Crystal, System, Theory, Remark, Result
ZnO, "Zn vacancy, charge 0, spin 1, about Cs symmetry, nucleus: O with 3 Zn at 1.89 to 1.90 Å, 3.51 Å from the atom with the most spin", HSE, -, net p spin on the atom (in its PAW sphere) 0.040 electrons
gas-phase reaction SiMe3Et → SiMe2Et + Me, -, a collision-limit estimate on ωB97M-V//PBE0-D3(BJ), not checked against measurements, log10 of an upper bound on the high-pressure rate constant in s⁻¹ (200 °C) -24.7; log10 of an upper bound on the high-pressure rate constant in s⁻¹ (300 °C) -17.1; log10 of an upper bound on the high-pressure rate constant in s⁻¹ (400 °C) -11.8